Simulation summary

At the r2SCAN on r2SCAN+rVV10 geometries level, a Ta atom (in Cl4Ta; bonded to 4 Cl, and to 2 O of the surface) of the adsorbed product of the step O-H* + TaCl5 → O-TaCl4* + HCl on hydroxylated monoclinic ZrO2(-111), with 4.5 bridging OH per nm² (coverage 0.75 per nm²) (remark: the product may have lower forms) shows a Bader charge of Ta (ground state) of 2.64 e, a Bader charge of Ta (with the core hole, counting its charge) of 2.42 e and an adsorbate's gain of Bader electrons with the core hole (which overstates the charge transfer) of 0.57.
At the r2SCAN on r2SCAN+rVV10 geometries level, a surface Ta atom (bonded to H and 10 Ta, and to B of the adsorbate; level with the adsorbate-free surface's top heavy atom; one of 2 alike) beside reacted B2H6 (split into 2 × BH2 (on Ta) and 2 × H (on Ta)) on bare (110)-oriented tantalum surface (adsorbate coverage of 0.81 per nm²) (remark: other products may be lower) shows a Bader charge of Ta (ground state) of 0.33 e and a Bader charge of Ta (with the core hole, counting its charge) of -0.40 e.
At the r2SCAN level, diffusion of interstitial Ta in TiC (Fm-3m, no. 225) shows a Bader charge of Ta (in the lowest state) of 2.07 e, a magnetic moment of Ta (in the lowest state) of 0 μB, a relaxation volume (in the lowest state) of 24.9 Å³ and a shortest Ta-C distance (in the lowest state) of 2.17 Å.